Computed values

cubic intermetallic Ni3Pb (space group Pm-3m), cell parameters taken from Pt3Pb / DFT-r2SCAN / net magnetic moment μ: 0.45 μ_B/atom
orthorhombic intermetallic CoCu5 (space group Cmmm), cell parameters taken from PdCu5 / AM05 / net magnetic moment μ: 0.22 μ_B/atom
trigonal IrBaSiO6 (space group P312), uniaxially strained by +2% along [11-20], zero transverse strain / r²SCAN+rVV10 / net magnetic moment μ: 0.32 μ_B/atom
cubic intermetallic HfFe4Pd (space group F-43m), shear strain of +6.75% between the [110] and [001] directions / DFT-r2SCAN / net magnetic moment μ: 1.59 μ_B/atom